Simulation summary

formula & space group & theory & remark & result \\
\hline
Ta$_{2}$NbCN$_{2}$ & P3m1 & DFT-LDA & doubtful: it includes the strain energy of another functional's geometry & formation energy from the elements -1.17 eV per atom \\
Mo$_{2}$Co & I4/mcm & EAM (force field) & without LO-TO splitting & highest phonon wavenumber at q = 0 (without LO–TO splitting) 347 cm-1 \\